Simulation summary

Tl2BiSbSe4 (space group C2/m, monoclinic), -2% biaxial strain in the (010) plane by HSEsol (remark: doubtful: the step to a band edge, which was taken from another method's bands, may not hold here) => calculated band gap 0.3 eV
ordered KCl0.5Br0.5 (space group P4/mmm, tetragonal), at 4.5 GPa by B3LYP => calculated band gap 6.8 eV
alpha-HGaO2 (space group Pnma) by HSE06@PBE => calculated band gap 5.4 eV [experimental value: HGaO2 (α, orthorhombic, Pnma): optical gap = 5.27 eV (direct allowed, sol-gel film on quartz annealed at 300 C, UV-VIS absorption)]
brizziite (sodium metaantimonate), +1% biaxial strain in the (0001) plane, other dimensions held by r2SCAN meta-GGA => calculated band gap 3.4 eV [experimental value: unstrained NaSbO3 (ilmenite, R-3): band gap = 3.6 eV]
Li2TaSbO6 (space group R3, rhombohedral) by vdW-DF-C09 => calculated band gap 2.7 eV
Al4PAs2Sb (space group Pmm2) by GW (G₀W₀@PBE) => calculated band gap 1.3 eV
ordered MoS0.25Se1.5Te0.25 (space group Pm, monoclinic), +1.5% uniaxial strain along [010] by HSE06@PBE => calculated band gap 1.0 eV
4H-ZnS (space group P63mc) by LDA+U => calculated band gap 2.3 eV [experimental value: band gap = 3.85 eV (4H)]